DFT results

compound, space group, case, functional, remark, result, experimental value
Pd7B3, #186, F interstitial, DFT (r2SCAN), -, ΔV_rel(F_i) 19.6 Å³; change in the cell's net magnetic moment due to a single fluorine interstitial 0.00 Bohr magnetons, -
AgIn2SbTe2, #119, -, r2SCAN+rVV10, no self-trapped carrier was found, self-trapping energy EST of a hole 0.00 eV, -
Sc3Te2Se, #12, -, r2SCAN+rVV10, -, ρ 5.54 g/cm3; E_hull (compound itself excluded from the hull) 64 meV per atom; atomisation energy per atom 4.88 eV per atom; N(EF) 0.40 per eV per atom, -
scheelite-type SrMoO4, I41/a, -, r2SCAN+rVV10, -, ρ 4.77 g/cm3; E_hull (compound itself excluded from the hull) -247 meV per atom; atomisation energy per atom 6.03 eV per atom, density 4.662 g/cm³ (scheelite)